With r2SCAN, we obtain for Nd3Ga5SiO14 (space group #143) (remark: 4f levels left out) a calculated band gap of 4.40 eV.
When YAs (Fm-3m) is measured, the density is 5.59 g/cm³ (cubic). With PBEsol, we obtain for rocksalt yttrium arsenide a density of 5.73 g/cm³, an energy above competing phases of -245 meV/atom and a states at Fermi level of 0.11 per eV per atom.
Calculations on W2O3I4 (space group #12) with r²SCAN+rVV10 yield an energy of formation of -1.16 eV per atom.
With strained cells' levels (r²SCAN, without spin-orbit coupling), we obtain for LaHfSbO6 (space group #149) an electrons' deformation potential of 4.0 eV.